Computed values

At the PET-OMAD-S (machine-learned potential) level, Ta3TiC2Sn2 (space group P3m1) shows a G_VRH of 73.66 GPa, a VRH Young's modulus of 192.0 GPa, an elastic stiffness constant C11 of 242.8 GPa, an elastic stiffness constant C12 of 103.9 GPa, an elastic stiffness constant C13 of 131.8 GPa and an elastic stiffness constant C33 of 246.4 GPa.
Measurements on Zn2SiO4 (willemite, R-3) find a Debye temperature of 815 K (298 K, calorimetric, effective value from heat capacity at room temperature). At the PET-MAD-S 1.6+D3(BJ) (machine-learned potential) level, Zn2SiO4 (space group Pbam) shows a G_VRH of 78.67 GPa, a VRH Young's modulus of 207.3 GPa, a polycrystalline Poisson's ratio ν (Hill average) of 0.317, a polycrystalline longitudinal elastic wave velocity v_l of 7.069 km s⁻¹, a speed of sound (shear waves, polycrystal) of 3.657 km s⁻¹ and a Θ_D (elastic) of 586.2 K.
At the PET-MAD-S 1.6+D3(BJ) (machine-learned potential) level, SrCa2NAs (space group P4/mmm) shows a G_VRH of 49.28 GPa, a VRH Young's modulus of 116.9 GPa, an elastic stiffness constant C11 of 147.1 GPa, an elastic stiffness constant C12 of 27.62 GPa, an elastic stiffness constant C13 of 18.44 GPa and an elastic stiffness constant C33 of 136.8 GPa.
According to DFT (PBEsol), CsK2Br3 (space group I4/mmm) has a G_VRH of 6.73 GPa, a VRH Young's modulus of 17.36 GPa, a total-energy difference E − E_P-3m1 of 17.03 meV per atom, a polycrystalline Poisson's ratio ν (Hill average) of 0.291 and a polycrystalline longitudinal elastic wave velocity v_l of 2.691 km s⁻¹.